Calculated properties

copper sulfate (CuSO4) (Pmn2_1) was studied in GGA-PBE, where its net moment equals 0.09 μB/atom. InGa3Se4 (P3m1) was studied in PBE+D3, where its hole mass (harmonic mean over directions) equals 0.178 m_e. Within r²SCAN, TaNbAsP (Cm) is found to have an energy of formation of -0.89 eV/atom. Within r²SCAN, silver (Ag) is found to have a bulk modulus of 105 GPa. Experiment gives it a bulk modulus of 103.6 GPa (fcc, 298 K). AuGaAsCl (I212121) was studied in HSE, where its theoretical band gap equals 1.09 eV. Within GGA-PBE, KBiTe2 (R-3m) (remark: without LO-TO splitting) is found to have a top optical phonon of 123 cm-1. La2WO6 (P2_12_12_1) (+2% strain applied along the [010] axis) was studied in r²SCAN, where its longest distance from La to its first shell of neighbours equals 2.695 Å and its mean transverse strain equals -0.581 %. Ti4Si3C (Fmmm) was studied in r²SCAN, where its density of states within about 0.2 eV of the Fermi level equals 0.450 states/eV per atom. Li2Cu2WS4 (I-42m) was studied in r²SCAN, where its theoretical band gap equals 0.00 eV. Within HSE06@PBE, BaPbZr2O6 (P4/mmm) is found to have a theoretical band gap of 4.74 eV. Rb2Ni3S4 (Fmmm) (-1.5% strain applied along the [010] axis) was studied in GGA-PBEsol (remark: doubtful), where its hole mass (harmonic mean over directions) equals 1.987 m_e. beta-silicon carbide was studied in SCAN (remark: doubtful: it includes the strain energy of another functional's geometry), where its energy relative to the R3m structure equals 0.77 meV/atom.